Computed values

At the DFT-PBEsol level, Ni2PAs (Amm2) shows a theoretical band gap of 0.00 eV.
At the DFT (LDA) level, As1 Ga3 P2 (P3m1, #156) (with the lattice vectors of In3P2As) shows a theoretical band gap of 0.00 eV.
According to PBE0@PBE, orthorhombic zinc germanium nitride (biaxially strained by +1% in the (001) plane) has a theoretical band gap of 3.55 eV. Experiment gives unstrained ZnGeN2 (Pna21) a band gap of 3.2 eV.
According to DFT-PBEsol, Hg1 Mg1 Te3 Zn1 (C222, #21) has a theoretical band gap of 0.70 eV.
According to PBE+D3(BJ), Al1 B1 P2 (P-6m2, #187) has a theoretical band gap of 0.16 eV.
At the PBE+rVV10L level, L12 Ni3Ge (Pm-3m, #221) shows a theoretical band gap of 0.00 eV.
At the RPBE level, dititanium carbide (Fd-3m, #227) shows a theoretical band gap of 0.00 eV.
According to DFT (LDA), Ge1 N8 Si5 (Pm, #6) has a theoretical band gap of 3.89 eV.
At the HSE06@PBE level, Al3 In1 N4 (P3m1, #156) (under uniaxial strain of -3.6% in the [0001] direction, other dimensions fixed) shows a theoretical band gap of 2.90 eV.
According to DFT-PBEsol, TiRuNi2Si8 (Cmmm) (at 8 GPa) has a theoretical band gap of 0.00 eV.
At the optB88-vdW level, Cu10 La1 Na1 (P6/mmm, #191) shows a theoretical band gap of 0.00 eV.
At the DFT-HSE06 level, lithium scandate (P63/mmc, #194) shows a theoretical band gap of 5.45 eV.
According to WC, BST50 (P4/mmm, #123) (at a pressure of 12 GPa) has a theoretical band gap of 1.90 eV. Experimentally, Ba0.5Sr0.5TiO3 (alloy, Pm-3m) has an optical gap of 3.05 eV (film, spin-coated at 5500 rpm on Si(100), annealed 850 C, reflectance Tauc plot).
According to GW (G0W0@PBE), BaCaTi2O6 (Pmm2) has a theoretical band gap of 3.54 eV.
At the HSE06@PBE level, InAlPAs (R3m) (-2% biaxial strain in the (10-10) plane) shows a theoretical band gap of 1.43 eV.
According to DFT-HSE06, Na2SeO4 (Fddd) (+0.8% uniaxial strain along [001]) has a theoretical band gap of 5.26 eV.